Simulation summary

1. Hf$_{3}$NTi (20-1) (#12): r2SCAN meta-GGA E$_{vac}$ − E$_{F}$ 4.18 eV
2. CsCu4Se3 (P4/mmm), (101) surface: r2SCAN meta-GGA E$_{vac}$ − E$_{F}$ 3.71 eV
3. Fe$_{5}$Ga$_{2}$Mn$_{5}$ (311) (#12): r2SCAN meta-GGA E$_{vac}$ − E$_{F}$ 4.59 eV
4. L12 Rh$_{3}$Ta (221): r2SCAN meta-GGA E$_{vac}$ − E$_{F}$ 4.53 eV
5. AlW (110) (#227): r2SCAN meta-GGA E$_{vac}$ − E$_{F}$ 4.73 eV
6. Nd2Rh4In3 (Cmce), (110) surface: r2SCAN meta-GGA E$_{vac}$ − E$_{F}$ 3.72 eV
7. GaNi$_{7}$Si$_{16}$ (100) (#225), no spin: r2SCAN meta-GGA E$_{vac}$ − E$_{F}$ 4.89 eV
8. Sc2AsTe (R-3m), (10-17) surface: r2SCAN meta-GGA E$_{vac}$ − E$_{F}$ 3.80 eV
9. LaO$_{4}$Pd$_{3}$ (110) (#223): r2SCAN meta-GGA E$_{vac}$ − E$_{F}$ 3.61 eV
10. CoSiTa (012) (#62), no spin: r2SCAN meta-GGA E$_{vac}$ − E$_{F}$ 4.38 eV
11. CoIr$_{3}$ (110) (#221): r2SCAN meta-GGA E$_{vac}$ − E$_{F}$ 4.92 eV
12. GaGd$_{2}$Sn (110) (#38): r2SCAN meta-GGA E$_{vac}$ − E$_{F}$ 3.69 eV
13. Ca3Ni4Ge4 (Immm), (107) surface, no spin: r2SCAN meta-GGA E$_{vac}$ − E$_{F}$ 3.84 eV
14. IrMo$_{3}$Ta$_{4}$ (111) (#47): r2SCAN meta-GGA E$_{vac}$ − E$_{F}$ 4.25 eV
15. α-CTa$_{2}$ (0001) (#164): r2SCAN+rVV10 E$_{vac}$ − E$_{F}$ 5.04 eV
16. La$_{3}$S$_{2}$Te (10-12) (#164): r2SCAN meta-GGA E$_{vac}$ − E$_{F}$ 2.38 eV
17. CrB-type BTi (010): r2SCAN meta-GGA E$_{vac}$ − E$_{F}$ 3.36 eV
18. BaPdSi (210) (#198): r2SCAN meta-GGA E$_{vac}$ − E$_{F}$ 3.13 eV
19. ErIrGa (Pnma), (112) surface: r2SCAN meta-GGA E$_{vac}$ − E$_{F}$ 3.78 eV
20. In$_{2}$SbTe (110) (#123): r2SCAN+rVV10 E$_{vac}$ − E$_{F}$ 4.51 eV
21. BaHg (Pm-3m), (321) surface: r2SCAN meta-GGA E$_{vac}$ − E$_{F}$ 2.43 eV
22. AuFe$_{3}$N (111) (#221): r2SCAN meta-GGA E$_{vac}$ − E$_{F}$ 5.24 eV
23. In$_{4}$La (151) (#65): r2SCAN meta-GGA E$_{vac}$ − E$_{F}$ 3.68 eV
24. AlPd$_{6}$ (11-20) (#166): r2SCAN+rVV10 E$_{vac}$ − E$_{F}$ 5.05 eV